DFT results

amorphous InGaZnO_x (In/Ga/Zn molar ratio 5/1/6), Zn atom (neighbours O at 1.97, 2.00 and 2.08 Å; H at 1.66 Å; nearest metal Zn at 3.00 Å; 1.66 Å from the defect) at an O vacancy holding one H (charge -1; as H on metal; the missing O was bonded to 1 In, 1 Ga and 2 Zn; nearest metals Ga at 1.5 Å, Zn at 1.9 Å, In at 2.0 Å, Zn at 2.7 Å and Zn at 2.8 Å) / r2SCAN ΔSCF (remark: not checked against measurements; a learned potential made the glass; it may ionize in a larger cell; metals trap two of the electrons, and in HSE06 such forms are almost never as stable as charge +1; without the cell's charged background, about 0.2 eV higher per unit of positive charge) / core-level Zn 2p binding-energy shift (relative to its element's mean in the defect-free film): 0.10 eV
H-terminated In₀.₅Ga₀.₅P(001) with 2×2 periodicity, band of the P-Zn stretch of Zn bonded to C and P (mixed with the motion of the slab's own bonds; one mode per cell) at the reacting site after the step Zn(CH3)2(g) + H* → ZnCH3* + CH4(g) (at a surface P atom; with one H on each dimer), 1.3 nm² surface cell / r2SCAN+rVV10 (remark: not checked against measurements; the product may have lower forms) / infrared intensity (per cell, field normal to the surface): 2.6 km/mol
Pb₂ZrTiO₆ (R3m, #160), Fe-on-Zr substitution / DD-RSH-CAM (remark: less sure for a partly filled d or f shell; the carriers may be the host's own; a charge may not be stable; this method missed its lab check) / transition level above valence band (-2/-3): 3.26 eV / transition level below conduction band (-2/-3): 1.15 eV / transition level above valence band (-3/-4): 3.52 eV / transition level below conduction band (-3/-4): 0.90 eV
Ni2Al3 (P-3m1), Zr migration by the vacancy mechanism, on Ni's site, paired with a vacancy of Ni / RPBE on r2SCAN geometries (remark: not checked against measurements; a lower resting form in this method isn't counted; the host rearranges differently round the pair and the lone vacancy; in the lowest pair an atom of Al has filled the Ni vacancy and left its own site empty) / solute-vacancy binding energy (positive if they attract): 0.36 eV
Si, Al–Se complex (Al_Si–Se_Si), charge 0, spin 1/2, about C3v symmetry, nucleus: Si with 4 Si at 2.35 to 2.36 Å, 5.83 Å from the atom with the most spin, mean of 3 alike / PBEsol on HSE06 geometries (remark: probably depends on the cell's size) / net spin on the atom (in its Voronoi cell): 0.004 electrons
single Ru-for-Si substitution 0.4 Å under the terminating Sc plane of ScSi(010), in the c < a < b setting / BEEF-vdW on rescaled rev-vdW-DF2 geometries (remark: the same calculation in rev-vdW-DF2 missed its lab check on pure metals) / substitution energy (Ru taken from solid Ru, Si returned to solid Si): 1.09 eV
non-crystalline Zn₂SiO₄, reaction Si-O + CH3OH → Si-OCH3 + H-O of one molecule with one Si-O bond, at one 1.58 Å bond picked for a low transition state, with the attacked Si bonded to 4 O, and the leaving O to 1 Si and 1 Zn at an angle of 136° to the bond, before the molecule comes / r2SCAN+rVV10 (remark: a learned potential made the glass) / Bader charge of the attacked Si: 3.22 e / Bader charge of the leaving O: -1.50 e
Ti₂AlN (P6₃/mmc, #194), MAX phase, uniaxial tension along [101̄0], all other stress components relaxed / r2SCAN / Young's modulus (at small strain): 304 GPa